Within HSE06 at r2SCAN's lattice, the (Si(Zr) + v(O)) complex in monoclinic ZrO2 (space group P21/c, No. 14) (net charge -1, oxygen site of coordination number 3, defect symmetry C1) is found to have a mean separation of the defect's silicon atom from 2 neighbouring oxygen atoms of 1.702 Å.